{"formula": "Ga4Te2SeS", "sg": "Cm", "xc": "GGA-PBEsol", "remark": "doubtful", "electron effective mass [mₑ]": 0.15}
{"formula": "cubic Rb2HfI6", "sg": "Fm-3m", "xc": "PBE0@PBE", "calculated direct band gap [eV]": 3.986}
{"formula": "rhombohedral Pb4MnAs3O13", "sg": "R3m", "xc": "PBE+U", "maximum atom-resolved spin moment [μ_B]": 4.070}
{"formula": "tetragonal Cd3SSe2", "sg": "I-4m2", "xc": "r²SCAN", "calculated direct band gap [eV]": 1.146}
{"formula": "orthorhombic CuGaO2", "sg": "Cmmm", "case": "started as Cmmm (form 1)", "xc": "PBE+D4", "remark": "doubtful", "electronic DOS in a window of about ±0.2 eV centered on the Fermi energy [states/eV per atom]": 0.256, "spin polarisation near the Fermi level [%]": -70.54}
{"formula": "Sc3Ga2N5", "sg": "I4/mmm", "xc": "GGA-PBE", "formation energy from the elements [eV per atom]": -1.11}
{"formula": "Mg3Hg3S5Se", "sg": "P3m1", "case": "on the lattice of Mg3Pb3S5Se", "xc": "GGA-PBEsol", "electronic DOS in a window of about ±0.4 eV centered on the Fermi energy [states/eV per atom]": 0.165}
{"formula": "monoclinic Sr2SiN2Cl2", "sg": "C2/m", "xc": "r2SCAN+rVV10", "directional harmonic mean hole mass ⟨1/m_h*⟩⁻¹ [mₑ]": 1.990, "Voigt–Reuss–Hill shear modulus [GPa]": 16.95, "E_Hill [GPa]": 45.09, "Poisson's ratio (Voigt–Reuss–Hill average)": 0.330, "longitudinal acoustic velocity (polycrystalline average) [km/s]": 4.567}